DFT results

HSE06 predicts that a pair made of a N vacancy and a H interstitial (V_N–H_i) in h-BN (at the measured lattice, charge +1, spin 1/2, about Cs symmetry, nucleus: N with 3 B at 1.42 to 1.45 Å, 3.04 Å from the atom with the most spin, mean of 2 alike) (remark: this charge is never the stable one) has a net p spin on the atom (in its PAW sphere) of 0.010 electrons.
HSE06 predicts that a pair made of a P-for-Si substitution and an O interstitial (P_Si–O_i) in beta-Si3N4 (space group P63/m) (charge 0, spin 1/2, about Cs symmetry, nucleus: N with 3 Si at 1.73 Å, 2.8 Å from the atom with the most spin, mean of 2 alike) has a net p spin on the atom (in its PAW sphere) of 0.012 electrons.
HSE06 gives a vacancy of Ga next to a vacancy of O in InGaZnO4 (space group P2/m) (Ga and Zn ordered in rows, charge 0, spin 1/2, on the O site with 2 Ga and 2 Zn at a mean 1.99 Å, about C1 symmetry, nucleus: O with 3 In at 2.10 to 2.11 Å, 3.1 Å from the atom with the most spin) a net p spin on the atom (in its PAW sphere) of 0.023 electrons.
HSE06 predicts that a pair made of a Hf vacancy and an O vacancy (V_Hf–V_O) in o-HfO2 (space group Pca21) (charge -3, spin 1/2, on the O site with 3 Hf at a mean 2.10 Å, about C1 symmetry, nucleus: O with 4 Hf at 2.12 to 2.24 Å, 2.24 Å from the atom with the most spin) (remark: the electron may be partly the host's own) has a net p spin on the atom (in its PAW sphere) of 0.005 electrons.
HSE06 predicts that P on Si's site in alpha-quartz SiO2 (space group P3221) (charge 0, spin 1/2, about C2 symmetry, nucleus: O with 2 Si at 1.61 to 1.62 Å, 4.09 Å from the atom with the most spin, mean of 2 alike) (remark: this charge is never the stable one) has a net p spin on the atom (in its PAW sphere) of 0.007 electrons.
HSE06 gives a pair made of a N-for-O substitution and an O vacancy (N_O–V_O) in monoclinic ZrO2 (charge 0, spin 1/2, on the O site with 4 Zr at a mean 2.21 Å and the O site with 3 Zr at a mean 2.09 Å, about C1 symmetry, nucleus: O with 4 Zr at 2.17 to 2.29 Å, 6.12 Å from the atom with the most spin) a net p spin on the atom (in its PAW sphere) of 0.004 electrons.
HSE06 gives a pair made of a N-for-O substitution and a Zn vacancy (N_O–V_Zn) in zincite (ZnO) (charge -2, spin 1/2, about Cs symmetry, nucleus: O with 4 Zn at 1.95 to 2.03 Å, 3.06 Å from the atom with the most spin, mean of 2 alike) a net p spin on the atom (in its PAW sphere) of 0.015 electrons.
HSE06 gives a vacancy of O in α-quartz GeO2 (space group P3121) (charge +1, spin 1/2, about C1 symmetry, nucleus: O with 2 Ge at 1.74 to 1.76 Å, 1.76 Å from the atom with the most spin) (remark: this charge is never the stable one) a net p spin on the atom (in its PAW sphere) of 0.055 electrons.
HSE06 gives a N-for-O substitution (N_O) in corundum (Al2O3) (charge +2, spin 1/2, about C1 symmetry, nucleus: O with 1 N at 1.44 Å and 3 Al at 1.86 to 2.15 Å, 1.44 Å from the atom with the most spin) a net p spin on the atom (in its PAW sphere) of 0.040 electrons.
HSE06 predicts that a pair made of a C-for-N substitution and an O vacancy (C_N–V_O) in sinoite (Si2N2O) (charge +2, spin 1/2, about C1 symmetry, nucleus: O with 2 Si at 1.61 to 1.63 Å, 2.77 Å from the atom with the most spin) has a net p spin on the atom (in its PAW sphere) of 0.015 electrons.
HSE06 predicts that N on O's site next to Si on In's site in bixbyite In2O3 (space group Ia-3) (charge +1, spin 1/2, on the In site with 6 O at a mean 2.19 Å, about C1 symmetry, nucleus: O with 4 In at 2.16 to 2.18 Å, 2.77 Å from the atom with the most spin) (remark: this charge is never the stable one) has a net p spin on the atom (in its PAW sphere) of 0.020 electrons.
HSE06 gives interstitial H next to interstitial H in HfZrO4 (space group Pc) (polar orthorhombic phase, Hf and Zr in alternate (001) planes, charge -1, spin 1/2, about C1 symmetry, nucleus: O with 2 Zr at 2.05 to 2.18 Å, 1 Hf at 2.10 Å and 1 H at 2.25 Å, 2.18 Å from the atom with the most spin) (remark: this charge is never the stable one) a net p spin on the atom (in its PAW sphere) of 0.017 electrons.
HSE06 predicts that a pair made of a Mg-for-Ga substitution and a H interstitial (Mg_Ga–H_i) in monoclinic Ga2O3 (charge +1, spin 1/2, on the Ga site with 6 O at a mean 2.00 Å, about C1 symmetry, nucleus: O with 2 Ga at 1.92 to 2.11 Å and 1 Mg at 2.13 Å, with the most spin) has a net p spin on the atom (in its PAW sphere) of 0.697 electrons.
HSE06 predicts that a Sn vacancy (V_Sn) in cassiterite (SnO2) (charge -3, spin 1/2, about C1 symmetry, nucleus: O with 2 Sn at 2.06 to 2.10 Å, with the most spin) has a net p spin on the atom (in its PAW sphere) of 0.722 electrons.
HSE06 predicts that interstitial C in wurtzite AlN (space group P63mc) (charge +1, spin 1/2, about Cs symmetry, nucleus: N with 1 C at 1.24 Å and 2 Al at 1.91 Å, with the most spin) has a net p spin on the atom (in its PAW sphere) of 0.308 electrons.
HSE06 predicts that a N interstitial (N_i) in wurtzite GaN (space group P63mc) (charge +2, spin 1/2, about C1 symmetry, nucleus: N with 1 N at 1.18 Å and 2 Ga at 2.12 to 2.17 Å, part of the defect and with the most spin) has a net p spin on the atom (in its PAW sphere) of 0.383 electrons.